- C2O6BF9Cl2 in C2: r2SCAN+D4 formation enthalpy -1.41 eV/atom
- SrZn2Al2Ge2 in R-3m: DFT-r2SCAN formation enthalpy -0.19 eV/atom
- CuCs3O3 in P-1: DFT-r2SCAN formation enthalpy -1.15 eV/atom
- CoTaN2 in R-3m: DFT-r2SCAN formation enthalpy -0.62 eV/atom
- AuMgCuSiTe4 in I-4: HSE06+D3 formation enthalpy -0.28 eV/atom
- Hf8C4N3 in C2/m: DFT-r2SCAN formation enthalpy -1.42 eV/atom
- columbite-type V2MgO6 in Pbcn: DFT-HSE06 formation enthalpy -2.48 eV/atom [measured: V2MgO6 (C2/m): formation enthalpy = -2200.5 kJ/mol, or -2.5341 eV/atom (298 K)]
- Be7O6S in R3: DFT-r2SCAN formation enthalpy -2.56 eV/atom
- AuMg2 in P6222: DFT-r2SCAN formation enthalpy -0.41 eV/atom
- Sn2InAuZn2Te8 in P222: r2SCAN+rVV10 formation enthalpy -0.28 eV/atom
- ZnCd2Mg4Li14Si7Te28 in Cm: DFT-r2SCAN formation enthalpy -0.70 eV/atom
- AgDyBaTe3 in Cmcm: r2SCAN+rVV10 formation enthalpy -1.49 eV/atom
- ZnCu2O4 in I41/amd: r2SCAN+U formation enthalpy -0.88 eV/atom
- K7CN2 in C2/m: DFT-r2SCAN formation enthalpy -0.26 eV/atom
- Hf2O in P-3m1: DFT-PBEsol formation enthalpy -1.78 eV/atom
- W7Sc8Gd8TeO48 in P1: DFT-r2SCAN formation enthalpy -3.16 eV/atom
- BaGe2O5 in Pbam: DFT-HSE06 formation enthalpy -1.94 eV/atom
- Fe2YLuLi2H12 in I-42d: DFT-r2SCAN formation enthalpy -0.54 eV/atom
- La3Al4O7 in I4/mmm: DFT-r2SCAN formation enthalpy -2.88 eV/atom
- Tm3As2S3 in I4/mmm: DFT-r2SCAN formation enthalpy -1.93 eV/atom
- Co2DyB2 in I4/mmm: DFT-r2SCAN formation enthalpy -0.54 eV/atom
- Nb4CaNa2O8 in Cmce: DFT-HSE06 formation enthalpy -2.51 eV/atom
- GaNi3TeSe in P63mc: DFT-r2SCAN formation enthalpy -0.30 eV/atom
- Mg2LiSbP in P3m1: rev-vdW-DF2 formation enthalpy -0.44 eV/atom
- Bi2In2RbCs5As2 in C2/m: r2SCAN+rVV10 formation enthalpy -0.51 eV/atom
- Ni3Th3Sb4 in I-43d: DFT-r2SCAN formation enthalpy -1.00 eV/atom
- Nb2N3 in Pnma: DFT-r2SCAN formation enthalpy -1.13 eV/atom
- AgFeV2O7 in P-1: r2SCAN+U formation enthalpy -1.93 eV/atom
- VCuLi2Se2S2 in Cmm2: DFT-r2SCAN formation enthalpy -0.98 eV/atom
- IrP2 in Fdd2: DFT-r2SCAN formation enthalpy -0.80 eV/atom
- Al2Cu2Dy in I4/mmm: DFT-PBEsol formation enthalpy -0.42 eV/atom
- AuCuAgY3Te6 in Cm: DFT-HSE06 formation enthalpy -1.07 eV/atom